Q: What does DFT-r2SCAN give for CrTiZrN3 (I4mm)?
A: The magnetic moment is 0.41 Bohr magnetons per atom.

Task: estimate the HSEsol result for W4Mn3Cr5Ge2Si2 (Fmm2).
Answer: magnetic moment 0.93 Bohr magnetons per atom

Task: estimate the DFT-HSE06 result for the Cr3Fe3GeAs2(10-10) surface (P-62m) (20.4 Å film).
Answer: magnetic moment 1.90 Bohr magnetons per atom

Q: What does DFT-r2SCAN give for stannite CFTS (remark: not the ground state)?
A: The magnetic moment is 0.50 Bohr magnetons per atom.

Task: estimate the DFT-r2SCAN result for the (110) surface of Co2Cu5 (I4/mmm) (8.8 Å film).
Answer: magnetic moment 0.52 Bohr magnetons per atom

Task: estimate the DFT-HSE06 result for the CoNiSi(1 1 0) surface (Pnma) (7.3 Å film).
Answer: magnetic moment 0.59 Bohr magnetons per atom

Q: What does r2SCAN+rVV10 give for a two-dimensional (2D) nanosheet of CrGaSe3 (Cmc21) (1 layer)?
A: The magnetic moment is 0.60 Bohr magnetons per atom.

Q: What does mBEEF give for the manganese aluminum(1 1 0) surface (Pm-3m) (6.2 Å film)?
A: The magnetic moment is 1.81 Bohr magnetons per atom.

Task: estimate the AM05+U+SOC result for Cs2UBr6 (Fm-3m).
Answer: magnetic moment 0.16 Bohr magnetons per atom

Task: estimate the PBEsol+SOC result for the NaCeSe2(11-20) surface (R-3m) (12.7 Å film) (remark: doubtful: differences from other cells or methods may come from unequal k-meshes, smearings or other settings).
Answer: magnetic moment 0.24 Bohr magnetons per atom

Q: What does HISS give for the CoCu6Al(11-20) surface (R-3m) (4.0 Å film)?
A: The magnetic moment is 0.22 Bohr magnetons per atom.

Q: What does DFT-HSE06 give for a slab model of the (11-20) surface of Pt2NiAg (about 8 Å thick, with Zn for the outermost Ag)?
A: The magnetic moment is 0.45 Bohr magnetons per atom.

Task: estimate the WC result for MnIr3 (Pm-3m).
Answer: magnetic moment 0.51 Bohr magnetons per atom

Task: estimate the DFT-PBEsol result for the CrMn2C(1 1 0) surface (Cmcm) (10.1 Å film) (remark: doubtful).
Answer: magnetic moment 0.37 Bohr magnetons per atom

Q: What does BEEF-vdW give for the Fe2Co3(10-11) surface (R-3m) (4.2 Å film) (remark: not the ground state)?
A: The magnetic moment is 2.11 Bohr magnetons per atom.

Task: estimate the DFT-PBEsol result for the SrRuNiO6(11-20) surface (P312) (10.0 Å film).
Answer: magnetic moment 0.11 Bohr magnetons per atom

Q: What does DFT-HSE06 give for the FePt5Zn4(1 1 0) surface (P4/mmm) (6.0 Å film)?
A: The magnetic moment is 0.39 Bohr magnetons per atom.

Q: What does r2SCAN+rVV10 give for the IrCo(1 0 0) surface (Pnma) (9.1 Å film)?
A: The magnetic moment is 1.24 Bohr magnetons per atom.

Task: estimate the HSEsol result for the Fe2Co(11-20) surface (P-6m2) (4.9 Å film).
Answer: magnetic moment 2.68 Bohr magnetons per atom

Task: estimate the DFT-r2SCAN result for the VTaO4(0 0 1) surface (P21/c) (5.0 Å film).
Answer: magnetic moment 0.33 Bohr magnetons per atom

Task: estimate the DFT-r2SCAN result for a slab model of the (110) surface of MnFe2PdNi2 (about 7 Å thick).
Answer: magnetic moment 2.02 Bohr magnetons per atom

Task: estimate the DFT-r2SCAN result for ZnCo3Te4O12 (P-1) (remark: not the ground state).
Answer: magnetic moment 0.45 Bohr magnetons per atom

Task: estimate the DFT-r2SCAN result for the (001) surface of GdNi4As2 (P42/mnm) (9.3 Å film).
Answer: magnetic moment 1.07 Bohr magnetons per atom

Task: estimate the DFT-r2SCAN result for EuIr2Si2 (I4/mmm).
Answer: magnetic moment 1.36 Bohr magnetons per atom

Q: What does DFT-PBEsol give for the Co6Pd(1 0 0) surface (I4/mmm) (3.8 Å film)?
A: The magnetic moment is 1.63 Bohr magnetons per atom.

Q: What does LDA+SOC give for MnPt2Cu6 (C2/m) (remark: not the ground state)?
A: The magnetic moment is 0.40 Bohr magnetons per atom.

Task: estimate the HSE12s result for Co5In2Ni (Cm).
Answer: magnetic moment 1.39 Bohr magnetons per atom

Task: estimate the DFT-PBEsol result for ordered Hf0.5Ti0.5VO4 (Cmmm).
Answer: magnetic moment 0.17 Bohr magnetons per atom

Q: What does DFT-PBEsol give for Fe2RuCo5Ni2 (Cm)?
A: The magnetic moment is 1.29 Bohr magnetons per atom.

Experimentally, FeF2 (amorphous) has a saturation moment per atom of 1.3 μB (film, approximate; saturated at high field, below 21 K, magnetization).
Task: estimate the DFT-r2SCAN result for FeF2 (C2/m) (remark: not the ground state).
Answer: magnetic moment 1.33 Bohr magnetons per atom

Task: estimate the DFT-PBEsol result for Ni2Pd2Cu (Cmcm).
Answer: magnetic moment 0.36 Bohr magnetons per atom

Task: estimate the DFT-r2SCAN result for ScCoPdAl (F-43m).
Answer: magnetic moment 0.25 Bohr magnetons per atom